DFT results

| compound | case | theory | remark | result |
|---|---|---|---|---|
| heavily Mn-doped 4H-SiC (P6_3mc) with 6.25% substitution on the Si sublattice (3.0×10²¹ cm⁻³) | periodic array of neutral dopants, site beside 4 C (quasi-cubic), at the undoped r2SCAN lattice, site symmetry 3m, no spin-orbit coupling | r²SCAN | not checked against measurements; another form is close in energy, and other methods may prefer it | computed lowest majority-spin in-gap impurity band centre, E − E_VBM 1.04 eV; computed bottom of the lowest-lying majority-spin impurity band within the bandgap, relative to the VBM 0.55 eV; computed top of the lowest impurity band in the majority-spin channel in the band gap, measured from the valence band maximum 1.58 eV; filling fraction of the lowest in-gap impurity band in the majority spin channel 94 %; localization on Mn of the lowest majority-spin impurity band in the gap 58 %; share on Mn's neighbours of the lowest majority-spin impurity band in the gap 22 % |
| MgZnO₂:W (space group Pmc2₁) with W substituting 12.5% of Zn, [W_Zn] = 2.6×10²¹ cm⁻³ | ordered alloy, periodic array of neutral dopants, at the undoped r2SCAN lattice, site symmetry m, no spin-orbit coupling | r²SCAN | not checked against measurements; the host is distorted throughout the cell; another form is close in energy, and other methods may prefer it; the valence band edge is ill-defined | computed lowest majority-spin in-gap impurity band centre, E − E_VBM 1.63 eV; computed bottom of the lowest-lying majority-spin impurity band within the bandgap, relative to the VBM 1.10 eV; computed top of the lowest impurity band in the majority-spin channel in the band gap, measured from the valence band maximum 1.82 eV; filling fraction of the lowest in-gap impurity band in the majority spin channel 100 %; localization on W of the lowest majority-spin impurity band in the gap 5 %; share on W's neighbours of the lowest majority-spin impurity band in the gap 3 % |
| F-43m SiGe host with manganese incorporated at 3.12% of the silicon lattice positions (7.3×10²⁰ cm⁻³) | ordered alloy, periodic array of neutral dopants, at the undoped r2SCAN lattice, no spin-orbit coupling | LAK on r²SCAN geometries | not checked against measurements; its carriers are neither clearly free nor bound; the valence band edge is ill-defined | computed lowest majority-spin in-gap impurity band centre, E − E_VBM 0.07 eV; computed bottom of the lowest-lying majority-spin impurity band within the bandgap, relative to the VBM -0.14 eV; computed top of the lowest impurity band in the majority-spin channel in the band gap, measured from the valence band maximum 0.68 eV; filling fraction of the lowest in-gap impurity band in the majority spin channel 91 %; localization on Mn of the lowest majority-spin impurity band in the gap 26 %; share on Mn's neighbours of the lowest majority-spin impurity band in the gap 33 % |